{"formula": "ordered PbSnSe0.5S0.5Te", "sg": "Pm", "xc": "DFT (PBEsol)", "E_form [eV/atom]": -0.4}
{"formula": "SrIn2Ag3", "sg": "P6/mmm", "xc": "hybrid DFT (HSE06)", "remark": "doubtful: it includes the strain energy of another functional's geometry", "E_form [eV/atom]": -0.2}
{"formula": "ScGeSbSe4", "sg": "R3m", "xc": "hybrid DFT (HSE06)", "remark": "doubtful: it includes the strain energy of another functional's geometry", "E_form [eV/atom]": -0.8}
{"formula": "BaPbTe2", "sg": "R-3m", "xc": "PET-OMat-S (machine-learned potential)", "E_form [eV/atom]": -1.1}
{"formula": "Pb5Sn2Si", "sg": "P3m1", "xc": "hybrid DFT (HSE06)", "E_form [eV/atom]": 0.3}
{"formula": "CsLiTeCl6", "sg": "P312", "xc": "PET-OMAD-S (machine-learned potential)", "E_form [eV/atom]": -1.3}
{"formula": "MoZrSe4", "sg": "C2/m", "xc": "rVV10", "E_form [eV/atom]": -0.8}
{"formula": "Au2AgSn2", "sg": "P-3m1", "xc": "hybrid DFT (HSE06)", "E_form [eV/atom]": -0.1}